According to r2SCAN, Mg segregated at the Σ9 (221)[1-10] symmetric tilt grain boundary in bcc Mo (substituting for Mo 1.1 Å from the boundary plane, one solute atom per 0.89 nm²) (remark: this method missed its lab check) has a segregation energy from a substitutional site in bulk Mo (negative if bound) of -0.21 eV.